MgNi3Si2 (space group P6/mmm) | hybrid DFT (HSE06) | calculated Eg 0.0 eV
PdF4 (space group P2/c) | r²SCAN+rVV10 shifted to the HSE06 gap | refractive index at 589 nm for light polarized at 23° to a 1.83 | refractive index along the b axis at 589 nm 1.92 | refractive index (589 nm, 21° from c) 2.03
tetragonal Sc2Pd4GaAl (space group P4/mmm) | DFT (r2SCAN) | G 40.6 GPa | E 111 GPa | Poisson's ratio ν 0.37 | density 7.98 g/cm³ | bulk modulus under hydrostatic loading 142 GPa | elastic anisotropy index Aᵁ 0.72
orthorhombic barium zirconium selenide (space group C222_1) | r²SCAN+rVV10 | main component Vzz of the EFG tensor at Ba 5.02 ×10²¹ V/m² | Ba-site field-gradient asymmetry parameter 0.02 | abs(CQ) for Ba 28.6 MHz | Ba NQR frequency ν_NQR (highest line) 14.3 MHz | main component Vzz of the EFG tensor at Zr -5.90 ×10²¹ V/m² | Zr-site field-gradient asymmetry parameter 0.15